Computed values

When the coincidence interface of Si-terminated NiSi2(111) with Ta-terminated WC-type TaN(0001) (7:12 lattice match, 10.9° rotation, strains of -1% and -1% in TaN) is calculated with PBEsol (remark: not checked against measurements; an idealized interface), the work of separation between the interfacial NiSi₂ layer and the rest of the NiSi₂ is 2.26 J/m^2.
When the band of the Mo-Cl stretch of Cl bonded to Mo (one mode per cell) at the reacting site after the step N-H* + MoO2Cl2 → N-MoO2Cl* + HCl on NH₂/H-terminated AlN(101̄0) (one NH₂ on each surface Al, one H on each surface N) (supercell cross-section 0.9 nm²) is calculated with PBEsol (remark: the product may have lower forms), the average bond length for the stretching mode is 2.373 angstrom.